Computed values

PBEsol on r2SCAN geometries predicts that an extra Na atom in amorphous Ta36Si14N50 (relaxed from the largest voids, mean over sites) (remark: not checked against measurements; a learned potential made the glass; the glass settled further at some sites; an estimate, as the glass settled further at some sites) has an E_sol vs. bulk Na of -0.20 eV.
PBE0-D3(BJ) on r2SCAN+rVV10 geometries predicts that one H2O molecule in a-LaAlO₃ (at one cell's lowest site, centred 2.28 Å from the nearest atom of the undisturbed glass, closest contact H to O 1.51 Å) (remark: not checked against measurements; a learned potential made the glass; for the intact gas, which may also react with the glass; a structure isn't fully relaxed) has a ΔE_sol (free gas → dissolved state, negative if exothermic) of -1.16 eV.
r2SCAN gives Be on the Al site in OsAl (Pm3̄m, #221) (rich limits set by the pure elements or spontaneous vacancies, ignoring other compounds) (remark: not checked against measurements) a heat of solution of bulk beryllium at the Os-rich limit of 0.38 eV and a heat of solution of bulk beryllium at the Al-rich limit of 1.27 eV.
DD-PBE0 on r2SCAN geometries gives Ni interstitial in a-As₂Se₃ (charge +1, Fermi level at mid-gap, mean over cells' lowest sites) (remark: not checked against measurements; a learned potential made the glass; the guest binds to a flaw of the glass in some cells) an E_sol (ref. free Ni atom) of -4.01 eV.
RPBE on r2SCAN geometries predicts that K on the Ti site in TiC (Fm3̄m, #225) (rich limits set by the pure elements or spontaneous vacancies, ignoring other compounds) (remark: not checked against measurements) has a heat of solution of bulk potassium at the Ti-rich limit of 10.28 eV and a heat of solution of bulk potassium at the C-rich limit of 9.78 eV.
r2SCAN predicts that S in an interstitial position in NbAl₃ (I4/mmm, #139) (most stable site, S next to 3 Al and 2 Nb, S taken from S2 gas) (remark: not checked against measurements) has a solution energy E_sol excluding zero-point energy of 3.25 eV and a heat of solution with zero-point correction of 3.31 eV.
RPBE on r2SCAN geometries predicts that Si interstitial in a-TiN (relaxed from the largest voids, mean over sites) (remark: not checked against measurements; a learned potential made the glass; the glass settled further at some sites) has an E_sol vs. bulk Si of 0.71 eV.
PBEsol on r2SCAN geometries gives Si on the C site in NbC (Fm3̄m, #225) (remark: not checked against measurements; the ideal crystal is unstable in this method) a Si impurity formation energy, referenced to bulk Si and diamond of 3.07 eV.
r2SCAN gives Os on the Al site in TiAlN₂ (I4₁/amd, #141) (an ordered alloy) (remark: not checked against measurements) a dissolution energy of Os with elemental bulk Os and Al as reference states of 4.02 eV.
PBEsol on r2SCAN geometries gives Be on Ti's site in TiAl3 (I4/mmm) (rich limits set by the pure elements or spontaneous vacancies, ignoring other compounds) (remark: not checked against measurements) a heat of solution of bulk beryllium at the Ti-rich limit of 2.97 eV and a heat of solution of bulk beryllium at the Al-rich limit of 1.35 eV.
r2SCAN+rVV10 predicts that one Kr atom in a-MgAl₂O₄ (at one cell's lowest site, centred 2.31 Å from the nearest atom of the undisturbed glass, closest contact Kr to Mg 2.60 Å) (remark: not checked against measurements; a learned potential made the glass; bonds of the glass change) has a ΔE_sol (free gas → dissolved state, negative if exothermic) of 1.16 eV and a change in zero-point energy on dissolution of 0.02 eV.
RPBE on r2SCAN geometries gives Ge interstitial in a-Ta₃₉Al₁₄N₄₇ (relaxed from the largest voids, mean over sites) (remark: not checked against measurements; a learned potential made the glass) an E_sol vs. bulk Ge of 2.25 eV.
PBEsol on r2SCAN geometries predicts that an extra Tl atom in porous organosilicate glass (SiCOH) with two methyl groups to three Si (charge +1, Fermi level at mid-gap, mean over cells' lowest sites) (remark: not checked against measurements; the glass is a bond-switching model) has an E_sol vs. bulk Tl of 0.65 eV and an E_sol (ref. free Tl atom) of -1.73 eV.
HSE06 on r2SCAN geometries gives Ir interstitial in a-ZrSiO₄ (charge +2, Fermi level at mid-gap, mean over cells' lowest sites) (remark: not checked against measurements; a learned potential made the glass) an E_sol (ref. free Ir atom) of -3.66 eV.
r2SCAN gives Be in an interstitial position in IrO₂ (P4₂/mnm, #136) (remark: not checked against measurements) a Be defect formation energy (reference: elemental bulk Be) of -2.05 eV.
r2SCAN+rVV10 predicts that one NH3 molecule in a-GeO₂ (at one cell's lowest site, centred 2.58 Å from the nearest atom of the undisturbed glass, closest contact N to Ge 2.02 Å) (remark: not checked against measurements; a learned potential made the glass) has a ΔE_sol (free gas → dissolved state, negative if exothermic) of -1.91 eV and a change in zero-point energy on dissolution of 0.15 eV.
r2SCAN+rVV10 on r2SCAN geometries predicts that Zn interstitial in a-MgSiO₃ (charge 0, mean over cells' lowest sites) (remark: not checked against measurements; a learned potential made the glass) has an E_sol vs. bulk Zn of 1.11 eV and an E_sol (ref. free Zn atom) of -0.58 eV.
RPBE on r2SCAN geometries gives Si on the C site in Mo₂C (Pbcn, #60) (remark: not checked against measurements) a Si impurity formation energy, referenced to bulk Si and diamond of 3.10 eV.
RPBE on r2SCAN geometries gives Mg on the Ta site in Ta₂AlC (P6₃/mmc, #194) (remark: not checked against measurements) a dissolution energy of Mg with elemental bulk Mg and Ta as reference states of 1.51 eV.
r2SCAN+rVV10 gives one NO molecule in a-TiSi₂O₆ (at one cell's lowest site, centred 2.49 Å from the nearest atom of the undisturbed glass, closest contact N to Ti 2.73 Å) (remark: not checked against measurements; a learned potential made the glass; bonds of the glass change; the search can miss sites where the gas takes an electron or reacts; counted from a lower form of the glass) a ΔE_sol (free gas → dissolved state, negative if exothermic) of -0.38 eV and a change in zero-point energy on dissolution of 0.04 eV.
RPBE on r2SCAN geometries predicts that Si on B's site in TaB2 (P6/mmm) (remark: not checked against measurements) has a dissolution energy of Si with elemental bulk Si and B as reference states of 3.56 eV.
optB86b-vdW on r2SCAN geometries gives Ni on Mo's site in Mo3Al (Pm-3n) (remark: not checked against measurements) a dissolution energy of Ni with elemental bulk Ni and Mo as reference states of 1.10 eV.
DD-PBE0 on r2SCAN geometries predicts that an extra rhodium atom in phosphosilicate glass with a 1:8 P-to-Si ratio (charge +2, Fermi level at mid-gap, mean over cells' lowest sites) (remark: not checked against measurements; the glass is a bond-switching model) has an E_sol (ref. free Rh atom) of -0.70 eV.
PBEsol on rescaled r2SCAN geometries gives Br at a vacancy trap on the Ta sublattice of TaN (P6̄2m, #189) (the lowest of the inequivalent Ta sites, Br next to 6 N and 1 Ta, including the vacancy's formation, Br taken from Br2 gas, removed Ta referred to the pure element) (remark: not checked against measurements) a solution energy E_sol excluding zero-point energy of 6.65 eV and a heat of solution with the ZPE correction calculated in r2SCAN of 6.67 eV.
r2SCAN gives B in an interstitial position in TaSi₂ (P6₂22, #180) (most stable site, B next to 4 Si and 4 Ta, B taken from B2H6 with release of H2) (remark: not checked against measurements) a solution energy E_sol excluding zero-point energy of 1.72 eV and a heat of solution with zero-point correction of 1.39 eV.
RPBE on r2SCAN geometries gives Ni on the Mo site in MoC (P6̄m2, #187) (remark: not checked against measurements) a dissolution energy of Ni with elemental bulk Ni and Mo as reference states of 2.90 eV.
PBEsol on r2SCAN geometries gives Sb on Si's site in Pd2Si (P-62m) (the lowest of the inequivalent sites, rich limits set by the pure elements or spontaneous vacancies, ignoring other compounds) (remark: not checked against measurements) a heat of solution of bulk antimony at the Pd-rich limit of -1.35 eV and a heat of solution of bulk antimony at the Si-rich limit of 0.95 eV.
r2SCAN gives P at a vacancy trap on the Si sublattice of MoSi₂ (I4/mmm, #139) (P next to 5 Mo and 9 Si, including the vacancy's formation, P taken from PH3 with release of H2, removed Si referred to the pure element) (remark: not checked against measurements; vacancy energies converge slowly with the cell's size in this crystal) a solution energy E_sol excluding zero-point energy of 0.31 eV and a heat of solution with zero-point correction of 0.12 eV.
RPBE on rescaled r2SCAN geometries predicts that S at a vacancy trap on the W sublattice of WSi₂ (I4/mmm, #139) (S next to 5 Si, including the vacancy's formation, S taken from S2 gas, removed W referred to the pure element) (remark: not checked against measurements; vacancy energies converge slowly with the cell's size in this crystal) has a solution energy E_sol excluding zero-point energy of 4.43 eV and a heat of solution with the ZPE correction calculated in r2SCAN of 4.46 eV.
RPBE on r2SCAN geometries gives In in an interstitial position in TiB₂ (P6/mmm, #191) (remark: not checked against measurements; may not be converged with the cell's size; it pushes an atom of B off its site) an In defect formation energy (reference: elemental bulk In) of 13.39 eV.
PBEsol on r2SCAN geometries predicts that Pt on the Si site in ZrSi₂ (Cmcm, #63) (the lowest of the inequivalent sites, rich limits set by the pure elements or spontaneous vacancies, ignoring other compounds) (remark: not checked against measurements) has a heat of solution of bulk platinum at the Zr-rich limit of -1.96 eV and a heat of solution of bulk platinum at the Si-rich limit of -0.82 eV.
rev-vdW-DF2 on r2SCAN+rVV10 geometries predicts that one N2 molecule in a-Nb₂O₅ (at one cell's lowest site, centred 2.4 Å from the nearest atom of the undisturbed glass, closest contact N to O 2.61 Å) (remark: not checked against measurements; a learned potential made the glass) has a ΔE_sol (free gas → dissolved state, negative if exothermic) of 0.10 eV.